Calculated properties

formula & space group & system & functional & remark & ⁹³Nb principal hyperfine coupling constant of smallest magnitude [MHz] & ⁹³Nb principal hyperfine coupling constant of intermediate magnitude [MHz] & largest-magnitude principal value of the ⁹³Nb hyperfine tensor [MHz] & core-polarisation (CP) term in the isotropic HFCC of niobium-93 [MHz] \\
\hline
monoclinic HfO2 & P21/c & Nb on Hf's site next to interstitial F, charge -2, spin 1, about C1 symmetry, nucleus: Nb with 7 O at 2.07 to 2.33 Å, part of the defect and with the most spin & HSE06 & transition-metal guests' couplings missed their lab check; much of the isotropic part may be the PAW potential's error; the PAW potential put a test molecule's isotropic part far off; the orbital term is left out, and may be large & -198 & -249 & -260 & -43.2 \\